First-principles data

With RPBE on r²SCAN geometries, we obtain for vacancy-mediated migration of potassium in hexagonal NbN (niobium nitride) in P-6m2, #187 (replacing niobium, with a niobium-site vacancy as its partner) (remark: not checked against measurements; a structure wasn't relaxed in its final electronic state; activation energies built on it missed their lab check) a migration energy in the (001) plane of 2.93 eV, an E_m (3D), upper bound of 3.24 eV and an energy of the highest solute–vacancy exchange transition state above the lowest-energy solute–vacancy pair of 0.33 eV. With RPBE, we obtain for diffusion of the pair of substitutional Co and a vacancy on Al sites in bulk CsCl-type IrAl (remark: not checked against measurements; its electronic state is unsure) a migration barrier E_m of 2.58 eV. With RPBE, we obtain for diffusion of the interstitial B along the Σ9 (221)[1-10] symmetric tilt grain boundary in CsCl-type RuAl (remark: not checked against measurements; some host atoms leave their sites in the lowest form) an E_m along [1-10] of 1.77 eV, an E_m along [11-4] of 2.28 eV, a minimum migration barrier over directions, relative to the bulk value of 0.47 eV and a migration barrier in the easiest direction minus the bulk's, plus the segregation energy of -1.10 eV. Calculations on vacancy-mediated migration of tin in cubic ScAl intermetallic in Pm-3m, #221 (starting from Sn_Sc + V_Sc, lowest-energy pair with Sn moved to the Al site) with optB86b-vdW on r²SCAN geometries (remark: not checked against measurements; the whole cell distorts, so it may depend on the cell's size; an upper bound; activation energies built on it missed their lab check) yield a migration energy for three-dimensional diffusion of 1.48 eV and an energy of the highest solute–vacancy exchange transition state above the lowest-energy solute–vacancy pair of 1.34 eV. With GGA-PBEsol, we obtain for diffusion of the pair of substitutional Pd and a vacancy on Ni sites along the Σ5 (310)[001] symmetric tilt grain boundary in CsCl-type NiAl (remark: not checked against measurements; a lower path may exist) an E_m along [001] of 1.87 eV. Calculations on Fe migration by the interstitial mechanism in TaN in P-6m2 with RPBE on r²SCAN geometries (remark: not checked against measurements; a lower path may be missing) yield a migration energy in the (001) plane of 3.57 eV, an E_m (3D), upper bound of 3.91 eV and a transition-state solution energy of Fe, highest saddle, vs. elemental bulk Fe of 10.33 eV. With optB86b-vdW on r²SCAN geometries, we obtain for W_i diffusion in tetragonal Ta4N5 (tantalum nitride) in I4/m, #87 (remark: not checked against measurements) an E_m along [001] of 5.02 eV, an E_m (3D), upper bound of 5.02 eV and a transition-state solution energy of W, highest saddle, vs. elemental bulk W of 7.47 eV. Calculations on Ni_i diffusion in hexagonal Ta2AlC (tantalum aluminum carbide) in P6_3/mmc, #194 with optB86b-vdW on r²SCAN geometries (remark: not checked against measurements) yield a migration energy in the (001) plane of 0.93 eV, an E_m (3D), upper bound of 7.11 eV and a transition-state solution energy of Ni, highest saddle, vs. elemental bulk Ni of 0.90 eV. With PBEsol on r²SCAN geometries, we obtain for vacancy-mediated migration of molybdenum in cubic HfC (hafnium carbide) in Fm-3m, #225 (replacing hafnium, with a hafnium-site vacancy as its partner) (remark: not checked against measurements; a lower path may be missing; activation energies built on it missed their lab check) a migration energy for three-dimensional diffusion of 5.84 eV and an energy of the highest solute–vacancy exchange transition state above the lowest-energy solute–vacancy pair of 5.84 eV. Calculations on Ti_i diffusion in hexagonal V2AlC (vanadium aluminum carbide) in P6_3/mmc, #194 with optB86b-vdW on r²SCAN geometries (remark: not checked against measurements) yield a migration energy in the (001) plane of 1.20 eV, an E_m (3D), upper bound of 3.94 eV, a transition-state solution energy of Ti, highest saddle, vs. elemental bulk Ti of 4.67 eV, a ΔE (true interstitial − most stable form, on a host atom's site) of 0.71 eV and a direct interstitial hopping barrier (no intermediate substitutional configuration) of 0.71 eV. Calculations on Ga migration by the interstitial mechanism in Ta5N6 in P63/mcm with PBEsol on r²SCAN geometries (remark: not checked against measurements; may be a little too low, as the path may rely on the cell's periodic images) yield a migration energy in the (001) plane of 4.06 eV, an E_m (3D), upper bound of 6.18 eV and a transition-state solution energy of Ga, highest saddle, vs. elemental bulk Ga of 7.00 eV. Calculations on Mo_i diffusion in hexagonal Pd2Si (palladium silicide) in P-62m, #189 with r²SCAN (remark: not checked against measurements; a lower, disordered structure isn't counted; the whole cell distorts, so it may depend on the cell's size) yield a migration energy in the (001) plane of 1.98 eV and a transition-state solution energy of Mo, highest saddle, vs. elemental bulk Mo of 4.24 eV. Calculations on diffusion of the Si vacancy along the coincidence interface of C54 TiSi2(001) with Ta-terminated WC-type TaN(0001) (7:19 surface cell match, 4.2° rotation, TaN strained by -1.2% and -1.8%, a < b < c setting) with GGA-PBEsol (remark: the same calculation in r2SCAN missed its lab check; an idealized interface) yield an E_m along [110] of 0.28 eV, an E_a for in-plane migration perpendicular to [110] of 0.28 eV, a minimum migration barrier over directions, relative to the bulk value of -0.20 eV and a migration barrier in the easiest direction minus the bulk's, plus the segregation energy of -1.20 eV. With RPBE on r²SCAN geometries, we obtain for Ir migration by the vacancy mechanism in Mo3Si in Pm-3n (on Mo's site, paired with a vacancy of Mo) (remark: not checked against measurements; an upper bound; activation energies built on it missed their lab check) an E_m along [010] of 2.74 eV, an E_m (3D), upper bound of 2.81 eV and an energy of the highest solute–vacancy exchange transition state above the lowest-energy solute–vacancy pair of 1.90 eV. With optB86b-vdW on r²SCAN geometries, we obtain for vacancy-mediated migration of tin in hexagonal Hf in P6_3/mmc, #194 (replacing hafnium, with a hafnium-site vacancy as its partner) (remark: not checked against measurements) a migration energy in the (001) plane of 0.94 eV, an E_m (3D), upper bound of 1.01 eV, an energy of the highest solute–vacancy exchange transition state above the lowest-energy solute–vacancy pair of 0.80 eV and a vacancy–solute binding energy, positive for attraction of 0.13 eV. With r²SCAN, we obtain for Bi migration by the vacancy mechanism in Mo in Im-3m (on Mo's site, paired with a vacancy of Mo) (remark: not checked against measurements) a migration energy for three-dimensional diffusion of 1.98 eV, an energy of the highest solute–vacancy exchange transition state above the lowest-energy solute–vacancy pair of 0.40 eV and a vacancy–solute binding energy, positive for attraction of 1.06 eV. Calculations on Ge migration by the vacancy mechanism in cubic BAs in F-43m (path: the lowest for long-range travel, on B's site, paired with a vacancy of B, charge -2) with GGA-PBEsol (remark: not checked against measurements) yield a diffusion barrier of 3.50 eV, a ΔV_m (> 0 if the migration barrier rises under compression) of 2.4 Å³, a minimum ∂E_m/∂ε_biax over orientations, (001) plane, tensile strain positive of -101 meV/%, a biaxial strain sensitivity of the activation energy for migration, (001) plane, tension positive, signed maximum over orientations of 58 meV/%, a lowest (signed) strain coefficient of the migration energy among orientations, under uniaxial tension along [110] of -58 meV/% and a largest (most positive) strain coefficient of the migration energy among orientations, under uniaxial tension along [110] of 48 meV/%. Calculations on Li migration by the vacancy mechanism in ZrC in Fm-3m (on Zr's site, paired with a vacancy of Zr) with PBEsol on r²SCAN geometries (remark: not checked against measurements; activation energies built on it missed their lab check) yield a migration energy for three-dimensional diffusion of 5.53 eV and an energy of the highest solute–vacancy exchange transition state above the lowest-energy solute–vacancy pair of 4.60 eV. With optB86b-vdW on r²SCAN geometries, we obtain for Zr migration by the vacancy mechanism in OsAl in Pm-3m (on Al's site, paired with a vacancy of Al) (remark: not checked against measurements; an upper bound; activation energies built on it missed their lab check) a migration energy for three-dimensional diffusion of 3.84 eV and an energy of the highest solute–vacancy exchange transition state above the lowest-energy solute–vacancy pair of 3.84 eV. With PBEsol on r²SCAN geometries, we obtain for V migration by the interstitial mechanism in NbC in Fm-3m (remark: not checked against measurements; the ideal crystal is unstable in this method) a migration energy for three-dimensional diffusion of 0.94 eV and a transition-state solution energy of V, highest saddle, vs. elemental bulk V of 7.42 eV. With optB86b-vdW on r²SCAN geometries, we obtain for vacancy-mediated migration of magnesium in trigonal Ni2Al3 intermetallic in P-3m1, #164 (replacing aluminum, with an aluminum-site vacancy as its partner) (remark: not checked against measurements; an upper bound; activation energies built on it missed their lab check) a migration energy in the (001) plane of 0.89 eV, an E_m (3D), upper bound of 1.23 eV and an energy of the highest solute–vacancy exchange transition state above the lowest-energy solute–vacancy pair of 0.28 eV. Calculations on Rh_i diffusion in hexagonal HfB2 (hafnium boride) in P6/mmm, #191 with PBEsol on r²SCAN geometries (remark: not checked against measurements) yield a migration energy in the (001) plane of 2.82 eV, an E_m (3D), upper bound of 3.53 eV, a ΔE (true interstitial − most stable form, on a host atom's site) of 2.53 eV and a direct interstitial hopping barrier (no intermediate substitutional configuration) of 0.30 eV. With RPBE on r²SCAN geometries, we obtain for vacancy-mediated migration of rhodium in hexagonal VN (vanadium nitride) in P-6m2, #187 (replacing vanadium, with a vanadium-site vacancy as its partner) (remark: not checked against measurements; activation energies built on it missed their lab check) a migration energy in the (001) plane of 2.81 eV, an E_m (3D), upper bound of 2.81 eV and an energy of the highest solute–vacancy exchange transition state above the lowest-energy solute–vacancy pair of 2.74 eV. Calculations on Ru_i diffusion in hexagonal NbSi2 (niobium silicide) in P6_222, #180 with PBEsol on r²SCAN geometries (remark: not checked against measurements) yield an E_m along [001] of 1.73 eV, a migration energy for three-dimensional diffusion of 1.80 eV and a transition-state solution energy of Ru, highest saddle, vs. elemental bulk Ru of 4.37 eV.